First-principles data

compound	space group	system	functional	remark	result
O_3≡Si• defect near the SiO2/Si(001) interface (model 2)	-	2.6 Å into the amorphous SiO2 from interface 1, total charge 0, reaction: Si-H + HF → Si-F + H2	RPBE	one path at one site in one model; not checked against measurements	energy of the initial state with respect to a lone neutral passivated site and a free HF molecule 0.03 eV; transition state (TS) energy with the non-interacting neutral passivated defect and HF gas molecule as the reference 1.78 eV; final-state energy relative to the isolated neutral passivated site and gas-phase HF -0.93 eV; ΔE_rxn (separated reactants → separated products) -1.16 eV
CuAl2	I4/mcm	F trapped at a vacancy of Al, F next to 2 Al	r²SCAN+rVV10 on rescaled r²SCAN geometries	not checked against measurements	interstitial F–vacancy binding energy without zero-point correction (positive = attractive) 0.69 eV; trapping energy of interstitial fluorine at the vacancy (positive if trapping is favourable, including r2SCAN zero-point energy) 0.70 eV